| Crystal | Symmetry | System | Functional | c-axis lattice thermal conductivity at room temperature from the Boltzmann transport equation with r2SCAN [W/(m K)] | experiment |
|---|---|---|---|---|---|
| ZnBeSe2 | I-42d | temperature: 300 | r2SCAN+rVV10 | 18.19 | - |
| wurtzite GaN | P63mc, no. 186 | temperature: 300 | r2SCAN | 231.79 | thermal conductivity = 200 W/(m K) (along c) |
| LaPtTaO6 | P312, no. 149 | temperature: 300 | r2SCAN | 3.33 | - |
| CdZnBr4 | I41cd, no. 110 | temperature: 300 | r2SCAN | 0.26 | - |
| Ag3TaTe4 | P-43m, no. 215 | temperature: 300 | r2SCAN+rVV10 | 2.18 | - |
| CuNb3O8 | P1 | temperature: 300 | r2SCAN | 1.61 | - |
| Mg2W3O8 | P63mc | temperature: 300 | r2SCAN | 11.32 | - |
| PdAu2SiSe4 | Ibam, no. 72 | temperature: 300 | r2SCAN+rVV10 | 2.92 | - |